First-principles data

Task: estimate the LDA result for NbTi3Si2Ge2 (Pmmm, #47).
Answer: density of states within about 0.2 eV of the Fermi level 0.606 states/eV per atom

Q: What does PBE give for PbGe (P63/mmc, #194) (at 4.5 GPa) (remark: doubtful)?
A: The lattice constant c is 7.671 Å.

Task: estimate the HSE06@PBE result for antifluorite Li2S (+1% biaxial strain in the (001) plane).
Answer: calculated band gap 4.2 eV

Task: estimate the PBEsol result for GaAlN2 (Pmn21) (-1.5% biaxial strain in the (100) plane).
Answer: volume 11 Å³/atom

Task: estimate the LDA result for Sn5Ge3O8 (Cm, #8).
Answer: calculated band gap 1.3 eV

Q: What does PET-OMAD-S (machine-learned potential) give for Li2PbGa (P4/mmm, #123)?
A: The shear modulus (Hill average) is 17.16 GPa, the Young's modulus (Hill average) is 44.13 GPa, the elastic constant C11 is 62.87 GPa, the elastic constant C12 is 11.22 GPa, the elastic constant C13 is 26.66 GPa and the elastic constant C33 is 55.45 GPa.

Q: What does GFN1-xTB (tight binding) give for rock-salt GeC?
A: The longitudinal speed of sound in a polycrystal is 6.942 km/s, the transverse speed of sound in a polycrystal is 4.123 km/s and the elastic Debye temperature is 618.5 K.

Q: What does vdW-DF-cx give for NbMnSi (P-62m) (remark: doubtful: it includes the strain energy of another functional's geometry)?
A: The formation energy is -0.6 eV/atom.